[r2SCAN-D4/SMD//B3LYP-D4] the aqueous cleavage of the Si-N bond of SiF-NH at a corner of the cage Si4(NH)6, whose other corners bear H (a cluster model of silicon nitride) by H3PO4, 3 further explicit waters, etchant at 1 mol/L, associative path (remark: this method missed its lab check; in ωB97M-V/SMD it lies below a neighboring minimum, so is no barrier from that side): relative free energy of TS2 at 25 °C (Si-N cleavage, separated reactants taken as zero) = -31.7 kJ mol⁻¹
[RPBE//rev-vdW-DF2] orthorhombic ScSi (scandium monosilicide) in Cmcm, (130) facet, outer planes as cut: Si/Si/Sc/Sc at depths of 0.0/1.3/1.7/2.1 Å, axes: 4.0 × 9.9 × 3.7 Å (remark: not checked against measurements): γ_surf (at mid-range chemical potentials) = 2.23 J/m^2
[RPBE] Ni dopant at the coincident-lattice interphase boundary between Cu(111) and body-centred cubic Ta(110), one solute atom per 0.78 nm², matched at 14:10 surface cells, rotated by 10.2°, Ta strained by 3.1% and -2.7% (remark: the same calculation in r2SCAN missed its lab check; an idealized interface, with no sites tried inside the Ta; the conductor would break within itself first): solute-induced change in the work of separation per solute atom in the Rice-Wang model, solute on the Cu side after fracture (negative = embrittling) = 0.29 eV
[DFT (r2SCAN)] peroxo species hosting self-trapped holes (charge state +2) in amorphous InGaZnO4 from a 3 K/ps quench, charge +2, as a peroxide ion, with O bonded to Ga at 1.99 Å, Zn at 2.00 Å, and O bonded to Ga at 1.87 Å, In at 2.18 Å (remark: a learned potential made the glass; the holes would rather be in the valence band): length of the O-O bond = 1.480 angstrom, maximum harmonic wavenumber ν̃_max of the defect atoms, host held fixed = 854 cm-1, avg. Bader charge per atom of that O = -0.70 e
[r2SCAN on r2SCAN+rVV10 geometries] bare, unpassivated (110) NiAl, surface Al atom (bonded to 6 Ni and 4 Al, and to Zn of the adsorbate; level with the adsorbate-free surface's top heavy atom; one of 2 alike) beside intact adsorbed ZnMe2, coverage 1.08 per nm² (remark: at best metastable, as a reacted form is lower): net Bader charge of the aluminum atom in the ground state = 1.54 e, atoms-in-molecules (AIM) charge on Al with the core vacancy present and its charge counted = -0.04 e
[RPBE//r2SCAN+rVV10] Si(111), with one H on each top Si atom, etch step (*Si)SiCl3 + Cl2(g) → *SiCl + SiCl4(g) (Cl2 breaking the last Si-Si back bond), 1.15 nm² cell (remark: r2SCAN+rVV10 missed its lab check on barriers; a lower path may exist): reaction barrier with respect to the adsorbed reactant = 1.14 eV, transition-state energy vs. reactants at infinite separation = 1.37 eV, reverse barrier height referenced to the adsorbed products = 4.71 eV, maximum energy climb along the path through desorption, from any state to a later one = 1.37 eV
[optB88-vdW//rev-vdW-DF2] surface-bound SiOH on silicon-terminated tetragonal MoSi2(112) (remark: the same calculation in rev-vdW-DF2 missed its lab check; the surface itself rearranges): formation energy (gas-phase references: H2O, SiH4, H2) = -0.85 eV
[r2SCAN+rVV10] wurtzite AlN with 4.17% Be on the cation sublattice and 4.17% O on the anion sublattice, stress-free, one quasi-random Al46Be2N46O2 cell, lowest unconstrained path found for polarization reversal in 48 formula units (remark: not checked against measurements): polarisation switching barrier = 91.7 meV per formula unit
[a collision-limit estimate on ωB97M(2)//PBE0-D3(BJ)] the gas-phase reaction ZnCl(NHMe) → ZnCl + NHMe (remark: not checked against measurements): log₁₀ of the upper-bound high-pressure-limit rate coefficient in s⁻¹ at 200 °C = -16.6, log₁₀ of the upper-bound high-pressure-limit rate coefficient in s⁻¹ at 300 °C = -10.6, log₁₀ of the upper-bound high-pressure-limit rate coefficient in s⁻¹ at 400 °C = -6.4
[r2SCAN+rVV10] dried amorphous SiO2 surface exposing strained silicon atoms and bearing 1.4 free OH groups per square nanometer, band of the antisymmetric Si-O stretch of O bonded to two Si (one mode per cell) at the reacting site after the step O-H* + SiMe3(NMe2) → O-SiMe3* + HNMe2, 1.5 nm² cell (remark: such values missed their lab check in r2SCAN+rVV10; one small patch, and a learned potential made the glass; the product may have lower forms): harm. freq. = 1140 cm-1, vibrational wavenumber in the harmonic approximation with hydrogen exchanged for deuterium = 1141 cm-1
[rev-vdW-DF2] one Mo atom on free-standing monolayer 1H-TaS2 with one S vacancy in the upper face, at its deepest site: height above the mid-plane of the sheet = 1.36 angstrom, Bader effective charge of Mo, positive for electron loss = 0.60 e, local magnetic moment on the Mo atom from Hirshfeld partitioning = 0.00 μ_B, N↑ − N↓ = 0 μ_B, closest Mo–S distance = 2.37 angstrom, closest Mo–Ta distance = 2.57 angstrom
[hybrid DFT (HSE06)] skutterudite LaOs4As12, r2SCAN structure: resistivity–mean free path product, constant-λ approximation = 33.4 ×10⁻¹⁶ Ω m²
[PBE0-D3(BJ)//ωB97X-D3(BJ)] gas-phase DEA reaction SiF(OH) + e⁻ → Si(OH) + F⁻ (remark: not checked against measurements): thermodynamic threshold energy at 0 K = 3.09 eV
[rev-vdW-DF2] bare Mo(110), ordered monolayer of the phosphonic acid C4H11O3P (R-PO(OH)2 → RPO3* + H2, R = butyl), 4.09 molecules per nm², 2 per cell (remark: this kind of calculation missed its lab check): d_SAM (top uncoated-surface atom to top adsorbate atom, excl. H) = 7.0 angstrom
[ωB97M-V//ωB97X-D3(BJ)] the gas-phase ion-pair formation e⁻ + CH2Br → CHBr⁺ + H⁻ + e⁻ (remark: not checked against measurements): thermodynamic threshold energy at 0 K = 12.57 eV
[ωB97X-D3(BJ)] gas-phase reaction MoOF4 + C6H5OH → Mo(OC6H5)(OH)F4, second reactant: a molecular model of a phenolic hydroxyl; surface modeled: an oxidised carbon mask, or a resist: first reactant's Hirshfeld charge on molybdenum = 1.13 e, internuclear distance of the reacting H–O bond in the second reactant = 0.96 angstrom, Mayer bond order (MBO) of the reactive H–O bond in the second reactant = 0.96
[TASK] oxygen vacancy near the a-Al2O3/a-InGa3Zn2O8 interface, 3.0 Å into the amorphous Al2O3 from interface 1, at a site bonded to 3 Al (remark: one site in one model; a nearby site is lower; a lower state of another sort isn't counted; a lower structure may be missing; the same calculation in HSE06 missed its lab check): defect level (+2/0) above E_V of a-InGa3Zn2O8 = 2.24 eV
[r2SCAN+rVV10] adsorbate-free β-Ga2O3(010), ligand transfer O* + MoF6 → O-MoF5* + F*, which hands F to a top Ga atom (originally bonded to 3 O), 1.37 nm² cell (remark: not checked against measurements; the surface is metastable, as it has a lower form): transition-state energy vs. reactants at infinite separation = -2.48 eV, reverse activation energy = 0.23 eV
[r2SCAN+rVV10] amorphous HfO2, reaction Hf-O + NH3 → Hf-NH2 + H-O of one molecule with one Hf-O bond, at one 3.55 Å bond picked for a low transition state, with the attacked Hf bonded to 6 O, and the leaving O to 3 Hf at angles of 85°, 95° and 126° to the bond, at the transition state (remark: a learned potential made the glass; other bonds change too; the attacked bond doesn't fully break): imaginary frequency ω_i of the unstable mode in an otherwise rigid glass = 918 cm-1, Hf–O distance (attacked atom to leaving atom) = 3.32 angstrom, distance between the attacked Hf and the N of the molecule = 2.27 angstrom, separation between the incoming molecule's N and the transferred H = 1.29 angstrom, O···H distance (leaving atom to transferred atom) = 1.27 angstrom
[PBE0-D3(BJ)/SMD//B3LYP-D4] reaction Si(OH)3-SiH2OH + F⁻ (Si-Si cleavage, aqueous, Si cluster model), 3 further explicit waters, etchant at 1 mol/L, associative path (remark: this method missed its lab check): product-complex free energy at 25 °C, referenced to the free reactants = -101.4 kJ mol⁻¹
[CCSD(T)//ωB97X-D3(BJ)] gas-phase bond fission of InBr3 yielding InBr2 + Br (remark: not checked against measurements): BDE at 0 K = 3.15 eV
[r2SCAN+rVV10] atomic Cl adsorbed on fluorinated α-Al2O3(0001), with 15.3 bridging F per nm², coverage 0.73 per nm²: Bader net charge on the adsorbed molecule or its fragments = 0.00 e, vacuum level shift upon adsorption = 0.04 eV, adsorbate spin magnetic moment from Hirshfeld partitioning (absolute value) = 0.96 μ_B
[r2SCAN+rVV10] Ge-doped polar orthorhombic Hf0.5Zr0.5O2 (Pca2₁) with Ge on 6.25% of cation sites, (001) film at -3% biaxial strain, one quasi-random Hf15Zr15Ge2O64 cell, lowest unconstrained path found for polarization reversal in 32 formula units: volume per cation at the transition state = 32.15 Å^3, calculated electronic band gap (at the transition state) = 4.41 eV
[DFT (PBEsol)] alpha-quartz GeO2 in P3121, F migration by the interstitial mechanism, path: the lowest for long-range travel along one line, charge -1 (remark: not checked against measurements): E_m = 0.26 eV
[r2SCAN+rVV10 on rescaled r2SCAN geometries] TiAl3 in I4/mmm, F trapped at a vacancy of Al, the lowest of the inequivalent Al sites (remark: not checked against measurements): common logarithm of the vacancy content per matrix atom that puts half of the F in F–vacancy complexes at 100 °C = -25.6, common logarithm of the vacancy content per matrix atom that puts half of the F in F–vacancy complexes at 400 °C = -14.5, common logarithm of the vacancy content per matrix atom that puts half of the F in F–vacancy complexes at 800 °C = -9.4
[harmonic transition-state theory on r2SCAN+rVV10//rev-vdW-DF2] Cl atom transfer from adsorbed SiClOH to the Si-terminated (112) surface of tetragonal WSi2, leaving SiOH* (remark: the same calculation in rev-vdW-DF2 missed its lab check on barriers; a lower minimum than the products' lies just after the saddle): log₁₀(k_−1/s⁻¹), reverse step, per site with θ = 1 for each reacting adsorbate, T = 300 °C = 6.8
[PBE0-D3(BJ)/SMD//B3LYP-D4 with 12 explicit outer waters] complex formation step NH3 + [Co(NH3)3(H2O)3]³⁺ ⇌ [Co(NH3)4(H2O)2]³⁺ + H2O in aqueous medium (remark: the same calculation in ωB97M-V/SMD missed its lab check; the method's mean absolute error on like measurements is 2.2 log units; a species may have a lower form): log10 of the stability constant at 25 °C = 7.5
[CCSD(T)//PBE0-D3(BJ)] gas-phase reaction SiMeCl3 + HF → SiFCl3 + CH4: reaction enthalpy ΔH_r at T = 298 K = -122.6 kJ mol⁻¹
[PBE0-D3(BJ)//ωB97X-D3(BJ)] the gas-phase dissociative electron attachment e⁻ + TiCl → Ti⁻ + Cl (remark: not checked against measurements): thermodynamic threshold energy at 0 K = 4.32 eV
[r2SCAN molecular dynamics] initially bare Cu(111), after adding 9.1 Cl per nm², one impact of a neutral 25 eV Ar atom, incident along the normal, aimed at a point 0.1 Å from the middle of the widest gap between the top atoms, on a line that passes 0.09 Å from Cu 0.5 Å below the top and 1.39 Å from Cu 2.5 Å below the top, slab at 0 K, depths below the host's highest atom, negative above it (remark: one trajectory, not a mean): slab KE at t = 46.6 fs = 11.67 eV, slab KE at t = 62.5 fs = 14.35 eV, slab KE at t = 79.1 fs = 11.27 eV, slab KE at t = 95.2 fs = 10.34 eV, slab KE at t = 111.1 fs = 8.79 eV, slab KE at t = 154.8 fs = 6.97 eV
[rev-vdW-DF2//r2SCAN+rVV10] bare Ru(0001) surface, reaction [C2H5O]* + Hf(NEtMe)4 → NEtMe* + [C2H5O]Hf(NEtMe)3 (Hf(NEtMe)4 = tetrakis(ethylmethylamido)hafnium) at a full inhibitor layer of ethanol (bound by EtOH → C2H5O* + ½ H2; 5.7 per nm²), 1.57 nm² cell (remark: not checked against measurements): E(adsorbed products) − E(separated reactants) = -0.55 eV
[r2SCAN+rVV10 on rescaled r2SCAN geometries] ZrN in Fm-3m, C trapped at a vacancy of Zr (remark: not checked against measurements): log₁₀(N_vac/N_host) for a trapped C fraction of 0.5 at T = 100 °C = -12.7, log₁₀(N_vac/N_host) for a trapped C fraction of 0.5 at T = 400 °C = -7.0, log₁₀(N_vac/N_host) for a trapped C fraction of 0.5 at T = 800 °C = -4.4